Computed values

gas-phase dissociation Ti(NMe2)(OH)2⁺ → Ti(OH)2 + NMe2⁺ / ωB97M-V//ωB97X-D3(BJ) (remark: not checked against measurements; unsure, as CCSD(T) disagrees; a ground state's spin is unsure; the ion is taken intact, though it has a lower isomer) / 0 K dissociation energy 5.64 eV
gas-phase dissociation Al(C5Me5)Me⁺ → Al(C5Me5)⁺ + CH3 / ωB97M-V//ωB97X-D3(BJ) (remark: not checked against measurements) / 0 K dissociation energy 3.65 eV
gas-phase dissociation GeH3(tBu)⁺ → GeH3 + tBu⁺ / ωB97M-V//ωB97X-D3(BJ) (remark: not checked against measurements) / 0 K dissociation energy 0.88 eV
dissociation of AlH₃(AsH₃)⁺ into AlH₃ and AsH₃⁺ in the gas phase / ωB97M-V//ωB97X-D3(BJ) (remark: not checked against measurements) / 0 K dissociation energy 0.99 eV
the gas-phase dissociation AlCpCl⁻ (rearranged) → AlCp + Cl⁻ / ωB97M-V//ωB97X-D3(BJ) (remark: not checked against measurements) / 0 K dissociation energy 1.00 eV
gas-phase dissociation HfF(NMe2)2⁻ → Hf(NMe2)2⁻ + F / ωB97M-V//ωB97X-D3(BJ) (remark: not checked against measurements) / 0 K dissociation energy 7.11 eV
W⁻ + NH₂ dissociation channel of gaseous W(NH₂)⁻ / ωB97M-V//ωB97X-D3(BJ) (remark: not checked against measurements) / 0 K dissociation energy 3.43 eV
gas-phase dissociation Nb(NtBu)(OH)3⁺ → Nb(NtBu)(OH)2⁺ + OH / ωB97M-V//ωB97X-D3(BJ) (remark: not checked against measurements) / 0 K dissociation energy 3.50 eV
SO₂Cl⁻ + Cl dissociation channel of isolated SO₂Cl₂⁻ / ωB97M-V//ωB97X-D3(BJ) (remark: not checked against measurements) / 0 K dissociation energy 1.12 eV
H⁻ + MoHF₃ dissociation channel of isolated MoH₂F₃⁻ / ωB97M-V//ωB97X-D3(BJ) (remark: not checked against measurements) / 0 K dissociation energy 3.18 eV
the gas-phase dissociation GaF3(PMe3)⁺ (in loosely held pieces) → GaF3⁺ + PMe3 / ωB97M-V//ωB97X-D3(BJ) (remark: not checked against measurements) / 0 K dissociation energy 6.30 eV
the gas-phase dissociation GaMe2(NCO)⁻ → GaMe(NCO)⁻ + CH3 / ωB97M-V//ωB97X-D3(BJ) (remark: not checked against measurements) / 0 K dissociation energy 1.76 eV
the gas-phase dissociation GeH(SiH3)⁺ (rearranged) → GeH + SiH3⁺ / ωB97M-V//ωB97X-D3(BJ) (remark: not checked against measurements) / 0 K dissociation energy 2.49 eV
gas-phase dissociation InEt⁺ → In⁺ + C2H5 / ωB97M-V//ωB97X-D3(BJ) (remark: not checked against measurements) / 0 K dissociation energy 0.74 eV
the gas-phase dissociation Rh(C5Me5)⁺ → Rh⁺ + C5Me5 / ωB97M-V//ωB97X-D3(BJ) (remark: not checked against measurements; an atom's spin-orbit lowering may be too small) / 0 K dissociation energy 4.58 eV
gas-phase dissociation HfCl4(NHMe2)⁻ → HfCl3(NHMe2)⁻ + Cl / ωB97M-V//ωB97X-D3(BJ) (remark: not checked against measurements) / 0 K dissociation energy 5.14 eV